DFT results

When PbCd₂Ni₂O₆ [C2/m] is calculated with HSE06, the largest magnitude of the magnetisation integrated over one Ni-centred atomic sphere is 1.70 μ_B.
When KMgCrBr₆ [P3̄1c] is calculated with HSE06, the largest magnitude of the magnetisation integrated over one Cr-centred atomic sphere is 2.93 μ_B.